Relaxed structures from a DFT study of a Ga vacancy near the interface of SiO2 on the polar faces of GaN

They can include metastable forms and reference structures, such as a clean host or a free molecule. Learned potentials proposed many of the starting structures, and made any amorphous part.

A periodic cell (Ga78H6N75O73Si33, charge -2, net moment 1 μB), relaxed in r2SCAN:
265
Lattice="11.4786 0 0 -0.4415 11.4701 0 0.483 -0.349 25.1699" pbc="T T T"
N 2.296 8.844 0.414
N 8.454 7.197 0.489
N 4.584 11.107 0.591
N 9.373 4.178 0.676
N 6.242 4.873 0.724
N 3.213 5.726 0.698
N 0.11 6.475 0.695
N 5.404 8.001 0.67
N 1.879 0.458 0.821
N 0.999 3.462 0.831
N 10.702 9.558 0.803
N 7.711 10.348 0.823
N 10.305 1.184 0.886
N 7.187 1.918 0.878
N 4.098 2.716 0.947
Ga 10.247 7.73 1.248
Ga 4.063 9.338 1.214
Ga 3.705 0.877 1.349
Ga 8.006 5.426 1.261
Ga 1.871 7.056 1.261
Ga 7.19 8.54 1.319
Ga 1.02 10.085 1.31
Ga 6.749 0.107 1.384
Ga 8.967 2.426 1.427
Ga 2.751 3.988 1.432
Ga 11.112 4.734 1.356
Ga 4.988 6.192 1.365
Ga 0.554 1.697 1.493
Ga 5.868 3.178 1.514
Ga 9.445 10.882 1.483
N 8.044 5.48 3.237
N 1.883 7.034 3.232
N 10.238 7.762 3.222
N 4.074 9.303 3.198
N 6.736 0.109 3.329
N 3.66 0.879 3.314
N 11.131 4.71 3.302
N 4.97 6.24 3.295
N 7.175 8.522 3.26
N 1.007 10.059 3.26
N 0.567 1.664 3.402
N 8.938 2.425 3.367
N 5.851 3.18 3.418
N 2.75 3.965 3.355
N 9.403 10.832 3.394
Ga 0.104 6.509 3.908
Ga 8.495 7.245 3.932
Ga 5.396 8.035 3.918
Ga 2.331 8.803 3.932
Ga 10.727 9.527 3.946
Ga 1.894 0.363 3.971
Ga 10.272 1.154 4.024
Ga 7.176 1.892 4.005
Ga 4.067 2.666 4.005
Ga 0.982 3.459 3.999
Ga 9.36 4.225 3.965
Ga 6.3 4.984 3.982
Ga 3.2 5.757 3.951
Ga 7.622 10.302 3.971
Ga 4.525 11.065 3.955
N 1.872 0.36 5.908
N 7.157 1.904 5.924
N 4.058 2.671 5.941
N 0.977 3.437 5.917
N 9.352 4.22 5.902
N 6.286 4.984 5.917
N 3.21 5.74 5.885
N 0.109 6.5 5.864
N 8.493 7.249 5.875
N 5.4 8.027 5.871
N 2.331 8.808 5.879
N 10.728 9.534 5.881
N 7.616 10.302 5.908
N 4.519 11.068 5.899
N 10.264 1.138 5.952
Ga 11.128 4.707 6.541
Ga 1.887 7.019 6.513
Ga 6.729 0.114 6.556
Ga 3.629 0.868 6.567
Ga 0.567 1.646 6.582
Ga 8.924 2.424 6.552
Ga 5.84 3.197 6.566
Ga 2.728 3.97 6.567
Ga 8.038 5.487 6.601
Ga 4.965 6.253 6.584
Ga 10.253 7.773 6.555
Ga 7.169 8.515 6.558
Ga 4.095 9.29 6.58
Ga 0.989 10.057 6.596
Ga 9.399 10.792 6.565
N 1.91 7.018 8.427
N 6.723 0.137 8.475
N 3.618 0.873 8.504
N 0.568 1.63 8.517
N 8.906 2.413 8.466
N 5.82 3.207 8.5
N 2.69 3.978 8.494
N 11.118 4.677 8.465
N 8.015 5.472 8.549
N 4.967 6.244 8.534
N 10.246 7.769 8.483
N 7.178 8.498 8.485
N 4.115 9.289 8.535
N 0.989 10.063 8.539
N 9.411 10.77 8.49
Ga 0.134 6.489 9.012
Ga 10.234 1.095 9.059
Ga 7.146 1.919 9.14
Ga 4.025 2.698 9.072
Ga 9.352 4.182 9.148
Ga 4.535 11.105 9.141
Ga 1.87 0.359 9.241
Ga 0.943 3.414 9.214
Ga 3.19 5.743 9.188
Ga 8.5 7.259 9.204
Ga 5.457 8.004 9.227
Ga 2.31 8.777 9.157
Ga 7.627 10.305 9.152
Ga 6.247 4.959 9.255
Ga 10.714 9.523 9.328
N 10.245 1.357 10.909
N 0.225 6.424 10.863
N 3.96 2.728 10.955
N 7.503 10.313 10.971
N 7.094 1.948 11.077
N 9.324 4.189 11.075
N 3.211 5.722 11.106
N 2.397 8.759 11.084
N 4.492 11.135 11.126
N 1.897 0.363 11.245
N 0.883 3.376 11.202
N 8.513 7.241 11.171
N 5.484 7.996 11.234
N 10.885 9.351 11.221
N 6.202 4.929 11.262
Ga 4.142 9.305 11.479
Ga 11.089 4.781 11.616
Ga 10.376 7.593 11.639
Ga 6.801 0.12 11.667
Ga 3.681 0.998 11.689
Ga 8.86 2.403 11.728
Ga 5.692 3.091 11.738
Ga 0.429 1.506 11.842
Ga 2.679 3.965 11.794
Ga 8.006 5.45 11.782
Ga 1.874 6.977 11.766
Ga 4.9 6.249 11.949
Ga 7.33 8.677 11.852
Ga 1.044 9.987 11.895
O 10.659 5.979 13.078
O 4.887 2.107 13.236
H 2.674 3.918 13.323
H 1.677 6.943 13.281
O 6.773 0.005 13.449
O 11.379 0.862 13.465
O 9.018 2.113 13.495
O 8.188 5.303 13.581
O 1.598 9.842 13.629
O 7.403 9.01 13.659
O 4.775 6.333 13.79
Si 9.978 1.068 14.27
Si 9.61 5.597 14.257
Si 7.23 10.477 14.331
O 8.703 11.165 14.633
Si 4.971 2.471 14.826
O 6.067 3.688 14.926
O 3.169 8.08 14.921
Si 2.467 9.536 14.922
O 3.689 10.616 14.965
O 10.122 4.345 15.116
Si 3.918 6.666 15.111
O 9.605 6.898 15.243
O 2.782 5.506 15.349
O 3.515 2.945 15.363
O 10.413 1.764 15.693
O 6.291 10.381 15.693
O 5.445 1.256 15.774
O 0.96 3.508 15.767
Si 2.477 4.035 15.948
Si 4.875 11.116 15.954
Si 10.861 3.267 16.053
O 7.369 5.895 16.059
Si 6.797 4.359 16.2
O 1.601 9.641 16.286
Si 8.534 6.997 16.43
O 4.779 6.794 16.532
O 8.22 8.574 16.692
O 7.924 3.356 16.771
O 10.55 9.909 16.858
O 5.655 4.483 17.357
O 2.656 4.135 17.537
Si 0.551 9.622 17.48
Si 9.07 9.705 17.493
O 4.374 10.799 17.474
O 10.369 3.479 17.613
O 8.181 11.042 17.715
Si 5.28 5.983 17.859
O 9.125 6.501 17.863
Si 8.828 3.28 18.12
O 0.573 8.181 18.261
O 0.965 10.799 18.54
O 6.601 6.518 18.692
O 8.59 1.888 18.896
Si 2.781 4.897 18.928
O 4.077 5.876 18.934
Si 4.942 -0.167 19
Si 8.062 0.371 19.023
O 9.434 9.247 19.02
Si 8.13 6.043 19.061
O 6.472 0.304 19.198
O 4.031 1.165 19.237
O 8.321 4.434 19.159
O 1.483 5.821 19.227
Si 1.012 7.33 19.572
O 2.971 3.687 19.968
O 4.067 10.062 19.989
Si 1.249 -0.106 20.053
O 1.691 1.44 20.247
O 2.275 8.094 20.23
Si 3.181 2.116 20.25
O 8.596 6.718 20.449
Si 9.488 10.149 20.369
O 8.208 11.126 20.367
O 10.755 11.144 20.496
O 11.244 7.171 20.621
Si 2.908 9.408 20.932
O 1.746 10.526 21.065
Si 9.793 7.41 21.288
O 9.539 8.999 21.491
O 4.013 2.178 21.632
O 5.351 0.008 22.332
O 3.265 8.933 22.455
Si 4.847 1.455 22.789
O 9.676 6.765 22.801
O 5.738 8.941 23.392
O 4.917 4.445 23.492
O 11.057 4.587 23.514
O 2.327 5.028 23.537
O 1.139 7.633 23.473
O 6.061 2.217 23.556
O 9.786 2.221 23.585
O 8.363 4.4 23.601
O 6.981 6.55 23.632
O 1.115 1.174 23.7
O 7.785 -0.261 23.779
O 4.282 6.888 23.775
O 8.322 8.628 23.804
Si 2.298 8.693 23.76
O 1.642 10.189 23.847
O 9.908 10.645 23.807
Ga 5.598 10.677 23.785
O 3.69 1.034 23.916
Ga 0.764 5.888 23.913
Si 8.535 7.043 23.921
Si 9.791 3.759 24.025
Ga 6.605 3.987 23.956
Ga 10.853 0.885 24.091
Si 3.775 5.363 24.076
Si 5.738 7.54 24.074
Si 2.309 0.269 24.234
Si 8.443 10.16 24.227
H 7.637 1.534 25.023
H 1.493 3.06 24.978
H 11.131 9.329 24.957
H 4.652 2.39 25.102

A periodic cell (Ga78H6N75O73Si33, charge -2, net moment 1 μB), relaxed in r2SCAN:
265
Lattice="11.4786 0 0 -0.4415 11.4701 0 0.483 -0.349 25.1699" pbc="T T T"
N 2.255 8.814 0.395
N 8.413 7.165 0.471
N 4.537 11.069 0.585
N 9.327 4.142 0.661
N 6.199 4.832 0.71
N 3.168 5.688 0.676
N 0.067 6.441 0.671
N 5.361 7.958 0.653
N 1.833 0.424 0.8
N 0.951 3.424 0.817
N 10.657 9.522 0.788
N 7.661 10.306 0.809
N 10.258 1.151 0.88
N 7.14 1.878 0.87
N 4.048 2.676 0.936
Ga 7.962 5.391 1.245
Ga 1.827 7.019 1.238
Ga 10.202 7.693 1.231
Ga 4.018 9.295 1.199
Ga 3.654 0.838 1.341
Ga 11.067 4.698 1.339
Ga 4.941 6.149 1.347
Ga 7.144 8.498 1.305
Ga 0.974 10.05 1.291
Ga 6.703 0.068 1.377
Ga 8.917 2.391 1.418
Ga 2.701 3.95 1.417
Ga 0.508 1.659 1.484
Ga 5.819 3.136 1.5
Ga 9.397 10.845 1.467
N 7.99 5.431 3.222
N 1.827 6.986 3.21
N 10.183 7.715 3.204
N 7.118 8.474 3.245
N 4.016 9.256 3.183
N 0.95 10.017 3.245
N 6.678 0.064 3.322
N 3.598 0.833 3.305
N 2.69 3.916 3.341
N 11.076 4.662 3.288
N 4.912 6.19 3.276
N 0.509 1.617 3.394
N 8.879 2.378 3.356
N 5.792 3.129 3.406
N 9.343 10.787 3.379
Ga 3.141 5.707 3.935
Ga 0.048 6.46 3.891
Ga 8.439 7.196 3.914
Ga 5.336 7.983 3.9
Ga 2.27 8.754 3.912
Ga 10.666 9.48 3.925
Ga 4.463 11.019 3.939
Ga 1.832 0.318 3.969
Ga 10.211 1.108 4.013
Ga 7.12 1.847 4.001
Ga 4.008 2.62 3.996
Ga 0.924 3.41 3.996
Ga 9.304 4.174 3.956
Ga 6.242 4.934 3.963
Ga 7.562 10.253 3.958
N 0.044 6.442 5.846
N 5.327 7.968 5.849
N 1.796 0.31 5.913
N 10.193 1.08 5.94
N 7.096 1.852 5.924
N 3.99 2.617 5.934
N 0.908 3.375 5.918
N 9.29 4.153 5.892
N 6.217 4.925 5.891
N 3.139 5.678 5.867
N 8.429 7.191 5.855
N 2.256 8.75 5.858
N 10.655 9.481 5.86
N 7.543 10.246 5.897
N 4.444 11.019 5.882
Ga 6.653 0.063 6.536
Ga 11.061 4.653 6.535
Ga 1.822 6.955 6.5
Ga 10.189 7.714 6.532
Ga 7.095 8.447 6.534
Ga 9.328 10.74 6.544
Ga 3.557 0.818 6.56
Ga 0.476 1.59 6.597
Ga 8.866 2.361 6.568
Ga 5.772 3.145 6.56
Ga 2.659 3.914 6.568
Ga 7.969 5.423 6.577
Ga 4.894 6.188 6.567
Ga 4.02 9.236 6.553
Ga 0.915 9.996 6.567
N 1.845 6.946 8.414
N 6.636 0.072 8.465
N 3.529 0.815 8.507
N 0.446 1.563 8.543
N 8.853 2.333 8.489
N 5.744 3.142 8.494
N 2.612 3.909 8.499
N 11.047 4.622 8.459
N 7.938 5.396 8.501
N 4.888 6.163 8.502
N 10.19 7.71 8.458
N 7.087 8.421 8.46
N 4.016 9.239 8.495
N 0.893 9.994 8.521
N 9.32 10.698 8.474
Ga 0.07 6.425 9.011
Ga 7.519 10.201 9.041
Ga 7.079 1.869 9.137
Ga 3.955 2.645 9.079
Ga 9.274 4.132 9.146
Ga 2.229 8.707 9.123
Ga 4.445 11.031 9.111
Ga 1.763 0.298 9.205
Ga 10.13 1.009 9.174
Ga 0.859 3.354 9.215
Ga 6.187 4.907 9.245
Ga 3.129 5.677 9.206
Ga 8.426 7.176 9.216
Ga 5.354 7.929 9.223
Ga 10.627 9.447 9.242
N 0.19 6.388 10.866
N 7.527 10.438 10.896
N 3.895 2.655 10.976
N 2.214 8.725 11.049
N 10.057 0.891 11.083
N 7.044 1.911 11.062
N 9.269 4.082 11.055
N 3.147 5.633 11.131
N 8.55 7.068 11.067
N 5.246 7.935 11.109
N 4.409 11.055 11.136
N 1.77 0.302 11.2
N 0.786 3.296 11.198
N 6.154 4.886 11.239
N 10.671 9.378 11.291
Ga 3.997 9.207 11.455
Ga 3.546 0.91 11.572
Ga 11 4.724 11.61
Ga 10.263 7.464 11.627
Ga 6.648 0.114 11.669
Ga 8.851 2.313 11.731
Ga 5.648 3.076 11.747
Ga 0.292 1.457 11.826
Ga 2.595 3.89 11.818
Ga 7.963 5.422 11.771
Ga 1.825 6.909 11.774
Ga 4.889 6.252 11.916
Ga 0.983 9.959 11.9
Ga 9.178 10.495 11.884
O 10.648 5.946 13.082
O 4.96 2.246 13.294
H 2.537 3.813 13.349
H 1.674 6.969 13.297
O 7.022 0.339 13.396
O 11.368 0.759 13.502
O 9.357 2.449 13.48
O 8.396 9.878 13.463
O 8.178 5.304 13.584
O 1.716 9.921 13.584
O 4.909 6.417 13.768
Si 9.571 5.672 14.267
Si 10.151 1.382 14.4
Si 7.509 10.912 14.352
Si 5.046 2.573 14.871
O 3.315 8.187 14.869
Si 2.552 9.609 14.908
O 6.136 3.779 15.028
O 3.748 10.714 15.008
O 9.099 0.339 15.073
Si 4.083 6.783 15.091
O 9.56 7.058 15.152
O 10.103 4.571 15.31
O 2.955 5.637 15.339
O 3.578 3.035 15.412
O 6.4 10.44 15.493
O 10.801 2.057 15.716
O 5.541 1.322 15.777
O 1.053 3.926 15.891
Si 5.007 11.178 15.922
Si 2.629 4.209 15.991
O 7.459 5.962 16.103
Si 10.993 3.569 16.183
O 1.635 9.652 16.245
Si 6.885 4.433 16.287
Si 8.603 7.094 16.439
O 4.91 6.92 16.538
O 8.267 8.663 16.742
O 8.004 3.415 16.856
O 10.597 9.981 16.888
O 5.759 4.605 17.451
Si 0.61 9.652 17.469
Si 9.124 9.783 17.549
O 4.632 10.831 17.474
O 2.887 4.283 17.565
O 10.454 3.628 17.737
O 8.221 11.107 17.8
Si 5.388 6.127 17.888
O 9.233 6.586 17.858
Si 8.909 3.378 18.206
O 0.617 8.204 18.24
O 1.069 10.812 18.529
O 6.713 6.68 18.695
Si 5.069 -0.113 19.005
O 8.699 1.976 18.981
Si 2.936 5.014 18.971
O 4.196 6.044 18.985
Si 8.157 0.459 19.117
Si 8.225 6.162 19.066
O 9.512 9.315 19.066
O 4.121 1.207 19.183
O 8.375 4.551 19.208
O 6.568 0.402 19.316
O 1.604 5.891 19.265
Si 1.076 7.39 19.573
Si 1.353 -0.026 20.017
O 3.133 3.767 19.972
O 4.158 10.108 19.971
O 1.766 1.537 20.129
Si 3.273 2.174 20.192
O 2.3 8.223 20.209
O 8.768 -0.267 20.446
Si 9.6 10.215 20.415
O 11.313 -0.262 20.492
O 8.669 6.841 20.454
O 11.316 7.198 20.628
Si 2.982 9.499 20.932
O 1.88 10.68 21.063
Si 9.879 7.47 21.316
O 9.685 9.064 21.537
O 4.044 2.161 21.607
O 5.322 -0.029 22.336
O 3.269 8.963 22.455
Si 4.826 1.423 22.785
O 9.705 6.777 22.808
O 1.141 7.594 23.431
O 5.721 8.906 23.385
O 4.888 4.413 23.474
O 11.025 4.55 23.502
O 2.293 4.991 23.512
O 6.034 2.179 23.567
O 9.738 2.193 23.57
O 8.331 4.382 23.581
O 6.963 6.525 23.607
O 1.069 1.151 23.685
O 4.252 6.854 23.749
Si 2.275 8.676 23.734
O 7.743 -0.288 23.775
O 8.297 8.604 23.769
O 1.585 10.159 23.825
Ga 5.559 10.638 23.789
O 9.867 10.626 23.814
O 3.641 1.011 23.887
Ga 6.575 3.954 23.944
Ga 0.732 5.858 23.888
Si 8.518 7.021 23.897
Si 9.753 3.729 24.01
Ga 10.809 0.864 24.087
Si 3.741 5.329 24.053
Si 5.711 7.501 24.055
Si 2.263 0.241 24.21
Si 8.4 10.131 24.216
H 11.085 9.296 24.942
H 7.588 1.492 25.014
H 1.444 3.018 24.964
H 4.602 2.348 25.091

A periodic cell (Ga78H6N75O73Si33, charge -1), relaxed in r2SCAN:
265
Lattice="11.4786 0 0 -0.4415 11.4701 0 0.483 -0.349 25.1699" pbc="T T T"
N 2.29 8.838 0.424
N 8.443 7.192 0.503
N 4.579 11.098 0.604
N 9.364 4.169 0.685
N 6.236 4.865 0.74
N 3.21 5.717 0.707
N 0.101 6.468 0.705
N 5.398 7.997 0.682
N 1.873 0.449 0.827
N 0.993 3.449 0.832
N 10.691 9.549 0.818
N 7.702 10.338 0.83
N 10.297 1.17 0.894
N 7.181 1.904 0.884
N 4.094 2.702 0.951
Ga 4.06 9.33 1.232
Ga 8.002 5.421 1.274
Ga 1.865 7.048 1.259
Ga 10.235 7.721 1.262
Ga 7.182 8.536 1.34
Ga 1.01 10.077 1.315
Ga 6.745 0.095 1.401
Ga 3.699 0.865 1.359
Ga 8.959 2.414 1.433
Ga 2.746 3.975 1.429
Ga 11.108 4.721 1.354
Ga 4.984 6.19 1.377
Ga 0.546 1.685 1.499
Ga 5.864 3.163 1.517
Ga 9.431 10.871 1.499
N 1.88 7.026 3.23
N 10.226 7.751 3.242
N 4.08 9.292 3.222
N 6.738 0.093 3.345
N 3.657 0.865 3.324
N 11.132 4.697 3.302
N 8.045 5.48 3.256
N 4.971 6.242 3.312
N 7.173 8.518 3.283
N 1.003 10.05 3.266
N 0.562 1.649 3.409
N 8.933 2.412 3.372
N 5.849 3.161 3.422
N 2.748 3.95 3.355
N 9.389 10.82 3.41
Ga 3.195 5.746 3.934
Ga 0.102 6.497 3.893
Ga 2.328 8.795 3.925
Ga 10.72 9.523 3.95
Ga 1.891 0.353 3.976
Ga 10.265 1.139 4.034
Ga 7.175 1.871 4.019
Ga 4.066 2.652 4.003
Ga 0.98 3.443 3.995
Ga 9.361 4.209 3.955
Ga 6.297 4.966 3.968
Ga 8.48 7.25 3.968
Ga 5.41 8.033 3.958
Ga 7.615 10.289 4.019
Ga 4.53 11.06 3.972
N 1.87 0.35 5.922
N 7.162 1.884 5.937
N 4.058 2.657 5.946
N 0.978 3.42 5.92
N 9.362 4.204 5.894
N 6.284 4.961 5.9
N 3.206 5.726 5.869
N 0.118 6.482 5.854
N 8.475 7.264 5.936
N 5.432 8.03 5.936
N 2.327 8.796 5.877
N 10.728 9.526 5.88
N 4.527 11.065 5.913
N 10.261 1.124 5.959
N 7.612 10.293 5.957
Ga 8.925 2.405 6.543
Ga 2.73 3.956 6.546
Ga 11.133 4.696 6.519
Ga 4.965 6.228 6.537
Ga 1.894 7.005 6.489
Ga 10.271 7.764 6.511
Ga 3.634 0.853 6.568
Ga 0.553 1.629 6.585
Ga 5.846 3.173 6.556
Ga 8.035 5.461 6.553
Ga 4.087 9.297 6.556
Ga 0.983 10.046 6.578
Ga 9.384 10.778 6.633
Ga 6.745 0.097 6.658
Ga 7.191 8.572 6.731
N 1.929 7 8.416
N 6.652 0.185 8.53
N 3.586 0.863 8.518
N 0.56 1.639 8.539
N 8.914 2.393 8.467
N 5.815 3.213 8.495
N 2.69 3.963 8.485
N 11.132 4.678 8.46
N 8.028 5.387 8.499
N 4.932 6.179 8.484
N 10.298 7.743 8.452
N 4.084 9.294 8.524
N 1.013 10.034 8.549
N 9.501 10.767 8.499
N 7.166 8.384 8.716
Ga 10.201 1.051 9.03
Ga 4.033 2.683 9.037
Ga 0.168 6.476 8.983
Ga 7.139 1.887 9.1
Ga 9.371 4.141 9.102
Ga 8.576 7.135 9.061
Ga 5.353 7.942 9.08
Ga 2.313 8.757 9.122
Ga 4.551 11.115 9.109
Ga 1.856 0.354 9.196
Ga 0.954 3.411 9.165
Ga 6.25 4.949 9.197
Ga 3.187 5.711 9.162
Ga 10.696 9.527 9.174
N 10.187 1.117 10.931
N 3.969 2.744 10.928
N 0.239 6.493 10.855
Ga 7.28 8.634 10.882
N 9.352 4.198 11.043
N 7.128 1.977 11.067
N 3.232 5.746 11.094
N 8.564 7.214 11.051
N 5.446 8.028 11.102
N 2.367 8.771 11.08
N 0.885 3.407 11.196
N 6.213 4.953 11.222
N 4.527 11.134 11.173
N 1.903 0.38 11.266
N 10.79 9.46 11.276
Ga 4.123 9.311 11.43
Ga 8.92 2.418 11.649
Ga 11.094 4.822 11.582
Ga 10.356 7.58 11.627
Ga 6.739 0.234 11.728
Ga 3.699 1.038 11.707
Ga 0.419 1.563 11.677
Ga 5.699 3.125 11.698
Ga 8.012 5.451 11.722
Ga 2.704 3.984 11.781
Ga 1.898 6.974 11.777
Ga 9.602 10.88 11.792
Ga 4.937 6.275 11.915
Ga 1.105 10.01 11.894
N 7.709 10.257 11.883
O 10.63 6.034 13.044
O 11.054 0.383 13.243
O 4.796 2.145 13.215
O 7.419 9.625 13.226
H 2.666 3.964 13.31
H 1.698 6.936 13.292
O 9.167 2.215 13.441
O 6.77 0.484 13.52
O 8.16 5.362 13.525
O 1.481 9.794 13.657
O 4.854 6.44 13.754
Si 9.572 5.642 14.22
Si 9.971 1.108 14.271
Si 7.105 10.856 14.355
O 9.007 -0.092 14.838
Si 4.929 2.499 14.807
O 6.061 3.681 14.89
O 3.255 8.169 14.884
Si 2.4 9.539 14.93
O 3.525 10.727 14.976
O 10.066 4.378 15.079
Si 4.004 6.752 15.089
O 9.575 6.944 15.203
O 3.489 3.004 15.345
O 2.874 5.596 15.322
O 10.725 1.819 15.506
O 6.125 10.383 15.554
O 0.972 3.74 15.706
O 5.37 1.288 15.789
Si 2.514 4.148 15.931
Si 10.913 3.358 15.985
O 7.405 5.859 16.034
Si 4.734 11.159 15.962
Si 6.793 4.339 16.176
O 1.545 9.557 16.295
Si 8.533 6.988 16.426
O 4.854 6.858 16.515
O 7.904 3.305 16.73
O 8.172 8.562 16.666
O 10.504 9.891 16.861
O 5.645 4.5 17.317
O 10.364 3.431 17.527
O 2.668 4.199 17.517
Si 0.503 9.594 17.502
Si 9.022 9.682 17.497
O 4.342 10.788 17.483
O 8.11 11.008 17.695
Si 5.305 6.006 17.842
O 9.155 6.507 17.843
Si 8.829 3.248 18.071
O 0.519 8.165 18.293
O 0.941 10.79 18.524
O 6.639 6.509 18.665
O 8.605 1.86 18.853
Si 2.801 4.921 18.931
O 4.098 5.905 18.91
Si 4.921 -0.167 19.018
Si 8.039 0.357 19.018
Si 8.164 6.029 19.045
O 9.381 9.226 19.017
O 8.348 4.417 19.096
O 6.45 0.32 19.184
O 4.006 1.159 19.228
O 1.499 5.829 19.244
Si 1.004 7.328 19.601
O 2.99 3.687 19.939
Si 1.233 -0.106 20.043
O 4.066 10.058 19.996
O 1.665 1.447 20.218
Si 3.162 2.115 20.248
O 2.266 8.112 20.224
O 8.621 6.678 20.439
Si 9.465 10.131 20.371
O 8.19 11.118 20.355
O 10.738 11.119 20.474
O 11.248 7.154 20.655
Si 2.9 9.415 20.945
O 1.744 10.543 21.053
Si 9.79 7.388 21.31
O 9.52 8.978 21.486
O 3.986 2.162 21.63
O 5.34 0.002 22.335
O 3.254 8.932 22.459
Si 4.831 1.448 22.792
O 9.659 6.751 22.815
O 5.726 8.937 23.4
O 4.914 4.449 23.492
O 11.048 4.581 23.522
O 2.322 5.02 23.545
O 1.137 7.622 23.478
O 6.045 2.215 23.552
O 9.779 2.214 23.593
O 8.354 4.393 23.609
O 6.968 6.545 23.645
O 1.104 1.162 23.702
O 7.776 -0.269 23.782
O 4.269 6.888 23.787
O 8.313 8.62 23.807
Si 2.293 8.684 23.772
O 9.897 10.636 23.806
Ga 5.589 10.674 23.795
O 3.677 1.028 23.919
Ga 0.758 5.879 23.923
Si 8.52 7.037 23.938
O 1.633 10.18 23.851
Si 9.782 3.751 24.034
Ga 6.596 3.983 23.967
Ga 10.842 0.874 24.102
Si 3.77 5.359 24.084
Si 5.728 7.538 24.086
Si 2.298 0.26 24.241
Si 8.433 10.152 24.236
H 7.634 1.514 25.028
H 1.487 3.042 24.979
H 11.116 9.319 24.971
H 4.65 2.371 25.106
